formula  symmetry  theory  energy of mixing from Mg2SnSiN4 and Zn2SnSiN4 in the I-4 structure [meV/atom]
Mg3ZnSn2Si2N8  No. 5  DFT (PBE)  -2.703